Computed values

Within r²SCAN, tetragonal PuHgBi2 (space group P4/nmm, no. 129) is found to have a net spin moment of 0.0 Bohr magnetons per atom. Within r²SCAN, Au(SO2)(AsF6) (space group P21/c) is found to have a net spin moment of 0.0 Bohr magnetons per atom. tetragonal Ag16ScGa7B8S32 (space group I-4, no. 82) was studied in r2SCANh, where its net spin moment equals 0.0 Bohr magnetons per atom. Within r²SCAN, tetragonal ScPd5Sn (space group P4/mmm, no. 123) is found to have a net spin moment of 0.0 Bohr magnetons per atom. Within HSE, BeHgSi2P4 (space group I-4) is found to have a net spin moment of 0.0 Bohr magnetons per atom. Within r²SCAN, PtSnBi (space group P2/m) is found to have a net spin moment of 0.0 Bohr magnetons per atom. Within HSE, cubic ZrSi53 (space group F-43m, no. 216) is found to have a net spin moment of 0.0 Bohr magnetons per atom. orthorhombic CaPdCd (space group Pnma, no. 62) was studied in r²SCAN, where its net spin moment equals 0.0 Bohr magnetons per atom. Within r2SCANh, monoclinic Ga7Al24SbN32 (space group Cm, no. 8) is found to have a net spin moment of 0.0 Bohr magnetons per atom. Within r²SCAN, orthorhombic HfPtGe (space group Pnma, no. 62) is found to have a net spin moment of 0.0 Bohr magnetons per atom. Within r²SCAN, hexagonal Sc2GaC (space group P63/mmc, no. 194) is found to have a net spin moment of 0.0 Bohr magnetons per atom. cubic Co3Sn7 (space group Im-3m, no. 229) was studied in r²SCAN, where its net spin moment equals 0.0 Bohr magnetons per atom. Within r²SCAN, orthorhombic Ca2PtO4 (space group Cmmm, no. 65) is found to have a net spin moment of 0.0 Bohr magnetons per atom. Within r²SCAN, tetragonal AgCu2TaSe4 (space group P-42m, no. 111) is found to have a net spin moment of 0.0 Bohr magnetons per atom. hexagonal SmPt4Al6 (space group P-6m2, no. 187) was studied in MS2 (remark: 4f moments left out), where its net spin moment equals 0.0 Bohr magnetons per atom. Within r²SCAN, monoclinic Tl4Si5O12 (space group C2/c, no. 15) is found to have a net spin moment of 0.0 Bohr magnetons per atom. Within r²SCAN, orthorhombic Mn10Ge3Si3 (space group Amm2, no. 38) is found to have a net spin moment of 1.8 Bohr magnetons per atom. Within r2SCAN+rVV10, CuPt-ordered Ga2AsP is found to have a net spin moment of 0.0 Bohr magnetons per atom. rhombohedral SnSiO3 (space group R-3, no. 148) was studied in r2SCAN+rVV10, where its net spin moment equals 0.0 Bohr magnetons per atom. Within r2SCAN+rVV10, monoclinic CuGe3S8F48 (space group C2/m, no. 12) (remark: the magnetic order is undecided) is found to have a net spin moment of 0.0 Bohr magnetons per atom. rhombohedral Mn3Co2 (space group R-3m, no. 166) was studied in r²SCAN, where its net spin moment equals 0.0 Bohr magnetons per atom. CdI2-type VI2 (space group P-3m1) was studied in r2SCAN+rVV10, where its net spin moment equals 0.0 Bohr magnetons per atom. Within r²SCAN, B2 TiCo (space group Pm-3m) is found to have a net spin moment of 0.4 Bohr magnetons per atom. Within HSE, triclinic Zr8Mo4SbO20(PO4)7 (space group P1, no. 1) is found to have a net spin moment of 0.0 Bohr magnetons per atom. Within r²SCAN, monoclinic InAsTe3 (space group P21/c, no. 14) is found to have a net spin moment of 0.0 Bohr magnetons per atom. tetragonal Ag16ScIn7B8S32 (space group I-4, no. 82) was studied in HSE, where its net spin moment equals 0.0 Bohr magnetons per atom. Within r2SCANh, Mg16HfGe8Si7N32 (space group Cm) is found to have a net spin moment of 0.0 Bohr magnetons per atom. Within r²SCAN, tetragonal La2ZnSb4 (space group P-4m2, no. 115) is found to have a net spin moment of 0.0 Bohr magnetons per atom. Within r2SCAN+rVV10, orthorhombic Cs2(NO2)(NO3) (space group Ima2, no. 46) is found to have a net spin moment of 0.0 Bohr magnetons per atom. Within r2SCANh, monoclinic BiCu8Ga7O16 (space group C2/m, no. 12) is found to have a net spin moment of 0.0 Bohr magnetons per atom. YNbGe (space group P4/nmm) was studied in r2SCAN+rVV10, where its net spin moment equals 0.2 Bohr magnetons per atom. Within r²SCAN, orthorhombic Y2Ir2Cu (space group Immm, no. 71) is found to have a net spin moment of 0.0 Bohr magnetons per atom.